First-principles data

initially bare monoclinic HfO2(-111), then modified (O replaced by 2 Br: 0.8 per nm²), recoil ejection of Br from the surface, 1.31 nm² slab at 0 K, Br launched along the outward normal from 0.20 Å below the top atom, 2 bonds to substrate Hf by r2SCAN molecular dynamics (remark: not checked against measurements) → outward kinetic energy of escaped bromine (estimated, 6.204 eV recoil) 0.36 eV, outward kinetic energy of escaped bromine (estimated, 7.517 eV recoil) 1.75 eV
otherwise H-covered Si(001)-2×1, reaction SiH4(g) → SiH3* + H* (dissociative adsorption) at the two atoms of one dimer (bare Si and bare Si), 2.36 nm² cell by r2SCAN+rVV10 → Si-Si bond length of the newly formed bond in the product 2.35 angstrom, length of the newly formed H-Si bond in the product 1.49 angstrom
a-InGaZnO<sub>4</sub> cooled at a rate of 3 × 10¹² K/s, Ga atom (neighbours O at 1.89, 1.90, 1.96 and 2.30 Å; nearest metal Zn at 2.78 Å; 1.51 Å from the defect) with the most spin in its sphere at an O vacancy (charge +1; the missing O was bonded to 1 Ga and 2 Zn; nearest metals Ga at 1.5 Å, Zn at 2.0 Å, Zn at 2.0 Å, Ga at 2.9 Å and Ga at 3.0 Å) by r²SCAN (remark: a learned potential made the glass; this form is never the stable one in HSE06) → s contribution to the local spin moment in the PAW sphere 0.099 electrons, p-electron spin moment of the atom within its PAW sphere 0.094 electrons, d-projected spin population within the atomic PAW sphere 0.008 electrons
clean Ru(0001), C atom (bonded to 3 H and Al, and to Ru of the surface; C-Al 2.01 Å, C-surface Ru 2.54 Å; one of 2 alike) of intact adsorbed AlMe3, surface coverage 0.99 nm⁻² by RPBE ΔSCF on r2SCAN+rVV10 geometries (remark: not checked against measurements; at best metastable, as a reacted form is lower) → C 1s core-electron binding energy shift (ΔCEBE) relative to C attached to 3 H and Al in an isolated Al(CH3)3 molecule, once the adsorbate-free surface's work function is added -1.09 eV